[r²SCAN] TaMo2N3 [P-31m], (10-10) surface, 8.6 Å film: E_surf = 2.66 J m-2
[HSE] SrSc4Ni5 [P4/mmm], (110) surface, 4.5 Å film (remark: doubtful: it includes the strain energy of another functional's geometry): E_surf = 1.02 J m-2
[DFT-LDA] La2YCu3O6 [C2/m], (110) surface, 3.6 Å film (remark: doubtful: it includes the strain energy of another functional's geometry): E_surf = 0.90 J m-2
[GGA-PBEsol] Na2InGaSe4 (100) [I-4], film thickness 10.1 Å: E_surf = 0.41 J m-2
[HISS] Ni2HfGe2 [I4/mmm], (100) surface, 5.7 Å film (remark: doubtful: it includes the strain energy of another functional's geometry): E_surf = 2.13 J m-2
[r²SCAN] SrTe2 [I4/mcm], (100) surface, 13.8 Å film: E_surf = 0.43 J m-2
[GGA-PBEsol] Nb5Ru (110) [P4/mmm], film thickness 6.8 Å: E_surf = 2.58 J m-2
[r²SCAN] Sr2Rh3Sb4 (001) [Fmmm], film thickness 19.9 Å: E_surf = 0.18 J m-2
[r²SCAN] InGa4N2As3 (11-20) [R3m], film thickness 3.7 Å: E_surf = 0.10 J m-2
[r²SCAN] dimagnesium silicate (Mg2SiO4) [Fddd], (010) face, film thickness 7.0 Å: E_surf = 1.07 J m-2
[r2SCAN+D4] Rb2TeO2F4 [I4/m], (101) surface, 20.4 Å film: E_surf = 0.16 J m-2
[GGA-PBEsol] Ti3Te4 (110) [C2/m], film thickness 7.1 Å: E_surf = 0.84 J m-2
[EAM (force field)] TaCo4Al3 [I4/mmm], (100) surface, 6.1 Å film: E_surf = 1.50 J m-2
[TM] Sn3Se4 [C2/m], (001) surface, 6.2 Å film (remark: doubtful: it includes the strain energy of another functional's geometry): E_surf = 0.48 J m-2
[GGA-PBEsol] WCr2 (001) [I4/mmm], film thickness 8.8 Å: E_surf = 3.82 J m-2
[r²SCAN] Al2B3As3Sb2 (010) [Imm2], film thickness 5.6 Å (remark: doubtful: the cells may differ in a second way, such as a distortion that only some of them made, so their differences needn't come from the stated change): E_surf = 0.88 J m-2
[WC] Sc2TeSe (11-20) [P-6m2], film thickness 7.7 Å (remark: doubtful: it includes the strain energy of another functional's geometry): E_surf = 0.92 J m-2
[r2SCAN+SOC] In3Al2AsSb4 (100) [C2], film thickness 19.8 Å (remark: doubtful: it includes the strain energy of another functional's geometry): E_surf = 0.74 J m-2
[DFT-LDA] HgZn3S4 (11-20) [P3m1], film thickness 9.6 Å (remark: doubtful: it includes the strain energy of another functional's geometry): E_surf = 0.47 J m-2
[MACE-MPA-0 (machine-learned potential)] Ta5Ru3 (110) [P4/mmm], film thickness 4.5 Å: E_surf = 2.24 J m-2
[DFT-LDA] In3Al2PSb4 (010) [Cm], film thickness 6.6 Å (remark: doubtful: it includes the strain energy of another functional's geometry): E_surf = 0.64 J m-2
[HSE] K3Sb2 (110) [C2/c], film thickness 19.3 Å (remark: doubtful: it includes the strain energy of another functional's geometry): E_surf = 0.12 J m-2
[rVV10] NaCl-type strontium monosulfide (110), film thickness 6.3 Å (remark: doubtful: it includes the strain energy of another functional's geometry): E_surf = 1.07 J m-2
[r2SCAN+SOC] BaPd2SnSb (010) [P21/m], film thickness 4.7 Å (remark: doubtful: it includes the strain energy of another functional's geometry): E_surf = 0.71 J m-2
[PET-MAD-S 1.6 (machine-learned potential)] Hf2Nb2CN2 [Imm2], (100) surface, 4.4 Å film: E_surf = 1.89 J m-2
[r²SCAN] Zr2Ti2N3 [C2/m], (001) surface, 10.2 Å film: E_surf = 2.11 J m-2
[GGA-PBEsol] RuPtAl4 (11-20) [R-3m], film thickness 8.3 Å: E_surf = 1.48 J m-2
[SevenNet-l3i5 (machine-learned potential)] ε-Ti2N [P42/mnm], (101) surface, 10.2 Å film: E_surf = 1.71 J m-2
[HSE] ZnWO4 [P21/c], (010) surface, 9.3 Å film: E_surf = -0.12 J m-2
[r2SCAN+D3(BJ)] Ru3RhAl4 (100) [I4/mmm], film thickness 10.5 Å: E_surf = 2.89 J m-2
[HISS] Ta2Nb2CN (11-20) [P3m1], film thickness 7.8 Å (remark: doubtful: it includes the strain energy of another functional's geometry): E_surf = 3.45 J m-2
[r²SCAN] YPtAg (010) [Cmcm], film thickness 14.3 Å: E_surf = 1.57 J m-2